Computed values

Measurements on CoNi (Fm-3m) find a saturation moment per atom of 1.2 μB (extrapolated to 0 K and infinite field, magnetic induction). r²SCAN gives CoNi (R-3m) a net moment of 1.23 μB per atom.
PBE+U gives Cs4CdNi3F12 (R-3m) a net moment of 0.30 μB per atom.
Experimentally, Pt3Fe (disordered, Fm-3m) has a saturation moment per atom of 1 μB (disordered by plastic deformation, 24.9 at.% Fe). WC predicts that Pt3Fe (C2/m) has a net moment of 0.94 μB per atom.
GGA-PBE gives PdCo3 (Imm2) (ferromagnetic) a net moment of 1.37 μB per atom.
r²SCAN gives CoHf (Pm-3m) (in the TiCo lattice) a net moment of 0.47 μB per atom.
GGA-PBE gives Ni2MnLa3Si7 (Amm2) a net moment of 0.00 μB per atom.
HSE06 gives Ti2EuCaO6 (I-42m) a net moment of 0.70 μB per atom.
In the lab, FeBiO3 (perovskite) shows a saturation moment per atom of 0.01 μB (in a saturating field, 5 K, weak ferromagnetism of canted antiferromagnet, epitaxial film, SQUID magnetometry). GGA-PBEsol predicts that FeBiO3 (R3m) has a net moment of 0.65 μB per atom.